Calculated properties

| crystal | space group | method | Re ε_r at 633 nm wavelength | ε_2 at 633 nm |
|---|---|---|---|---|
| TaVNi | Imma | DFT-r2SCAN | -0.55 | 27 |
| Ba2Pd2Pt | Immm | DFT-r2SCAN | 4.4 | 12 |
| Sc₂ZrInN | P4/mmm | DFT-r2SCAN | 16 | 26 |
| Y4Co3Ga16 | P4/mmm | DFT-r2SCAN | 5.0 | 31 |
| Hf4ZrC5 | I4/m | DFT-r2SCAN | 3.2 | 15 |
| La₃RuC₄ | C2/m | DFT-r2SCAN | -1.9 | 14 |
| trinickel silicide | Pmmn | DFT-r2SCAN | -6.3 | 18 |
| PtAs | P-3m1 | DFT-r2SCAN | -0.26 | 18 |
| HgIBr3 | C2/m | r²SCAN+rVV10 | 3.4 | 0.80 |
| copper(I) sulfide | P2₁ | DFT-r2SCAN | 9.7 | 7.0 |
| W₅Mo | C2/m | DFT-r2SCAN | 6.5 | 27 |
| Cu₆AuSi₂ | C2/m | DFT-r2SCAN | -2.9 | 16 |
| Au₂Ga₃ | P3̄m1 | DFT-r2SCAN | -27 | 19 |
| Ca₂Ga₆Al | P3̄m1 | DFT-r2SCAN | -8.0 | 30 |
| Sc₅Mg₄Au | P4/mmm | DFT-r2SCAN | -3.3 | 17 |
| LaCu6Ga4 | P-6m2 | DFT-r2SCAN | -11 | 15 |
| VCrRhPt | I4̄m2 | DFT-r2SCAN | 6.3 | 33 |
| ScZrGe₂ | P2/c | DFT-r2SCAN | 4.0 | 20 |
| Sc₈C₅ | C2/m | DFT-r2SCAN | 4.3 | 12 |
| La₂Au₄GaGe₃ | P4̄m2 | DFT-r2SCAN | 3.0 | 20 |
| Th₂Ge | I4/mcm | DFT-r2SCAN | -6.7 | 28 |
| CaIr₂Zn₃ | Cmcm | DFT-r2SCAN | -0.74 | 12 |
| Ni₂AuAl₂ | P4/mbm | DFT-r2SCAN | 5.6 | 26 |
| Nb3Mo13 | Pm-3m | DFT-r2SCAN | -1.2 | 29 |